According to r2SCAN meta-GGA, InAlP2 (P-4m2) with C on 3.12% of the In sites (3.4×10²⁰ cm⁻³) (ordered alloy, periodic array of neutral dopants, at the undoped r2SCAN lattice, site symmetry m, no spin-orbit coupling) (remark: not checked against measurements; another form is close in energy, and other methods may prefer it) has a calculated mean energy of the minority-spin C p level in the gap (above the valence band edge) of 1.42 eV, a calculated bottom of the minority-spin C p level in the gap (above the valence band edge) of 1.31 eV, a calculated top of the minority-spin C p level in the gap (above the valence band edge) of 1.46 eV, a filling of the minority-spin C p level in the gap of 0.0 % and a share on C of the minority-spin C p level in the gap of 33 %.